{"compound": "orthorhombic HfO₂", "space_group": "Pca2₁", "system": "Hᵢ–Ta_{Hf} complex, charge -2, C1 symmetry, local vibrational mode: the 2nd highest of 3", "method": "r²SCAN", "deuterium isotopic shift Δν in the harmonic approximation (D substituted for the defect H) [cm^-1]": -364.7, "harmonic isotopic frequency ratio ω_H/ωD (D substituted for the H atom of the defect)": 1.377}
{"compound": "2H-MoS₂", "space_group": "P6₃/mmc", "system": "C_{S}–C_{S} complex, 2H polytype, at the measured lattice, charge -1, D3h symmetry, local vibrational mode: the 3rd highest of 5, shared by the defect's C and C, 2-fold degenerate", "method": "r²SCAN", "Δω_harm (¹²C→¹³C at both defect C atoms) [cm^-1]": -24.9}
{"compound": "C-type Y₂O₃", "system": "Oᵢ–Oᵢ complex, charge -2, C1 symmetry, local vibrational mode: the 4th highest of 4, mostly of atoms other than the defect's O and O", "method": "r²SCAN", "remark": "its lab check passed, but had no case like this; may lie within the host's longitudinal optical band", "¹⁶O → ¹⁸O isotope shift of the harmonic frequency (both defect O atoms substituted) [cm^-1]": -2.1}
{"compound": "AlN", "system": "Nᵢ–Si_{Al} complex, charge +1, Cs symmetry, local vibrational mode: the 2nd highest of 2, mostly of atoms other than the defect's N and Si, in a phonon gap", "method": "r²SCAN", "remark": "its lab check passed, but had no case like this", "²⁸Si→³⁰Si isotope shift of the harmonic frequency for the defect's Si atom [cm^-1]": -0.7}
{"compound": "GaAs", "system": "Mg_{Ga}–B_{Ga} complex, charge -1, Cs symmetry, local vibrational mode: the 5th highest of 6", "method": "r²SCAN", "²⁴Mg → ²⁶Mg isotope shift of the harmonic frequency (defect Mg atom substituted) [cm^-1]": -9.6}
{"compound": "zircon-type ZrSiO₄", "system": "N_{O}–Al_{Si} complex, charge +3, C1 symmetry, local vibrational mode: the only one, mainly a stretch of O-N", "method": "r²SCAN", "remark": "its lab check passed, but had no case like this", "Δω_harm (¹⁴N → ¹⁵N at the defect N) [cm^-1]": -32.9, "harmonic isotopic shift on replacing ¹⁶O with ¹⁸O at a site 1.16 Å from the defect's N [cm^-1]": -46.7}
{"compound": "α-Al2O3", "space_group": "R-3c", "system": "C on Al's site next to C on Al's site, charge -2, Ci symmetry, local vibrational mode: the highest of 5, shared by the defect's C and C", "method": "r²SCAN", "remark": "its lab check passed, but had no case like this", "Δω_harm (¹²C→¹³C at both defect C atoms) [cm^-1]": -71.7}
{"compound": "hexagonal La₂O₃", "system": "Si_{La}–Al_{La} complex, charge -1, C1 symmetry, local vibrational mode: the 3rd highest of 7, mainly a stretch of O-Si", "method": "r²SCAN", "remark": "its lab check passed, but had no case like this; the structure may be metastable in r2SCAN", "²⁸Si→³⁰Si isotope shift of the harmonic frequency for the defect's Si atom [cm^-1]": -6.5, "harmonic isotopic shift on replacing ¹⁶O with ¹⁸O at a site 1.72 Å from the defect's Si [cm^-1]": -21.1}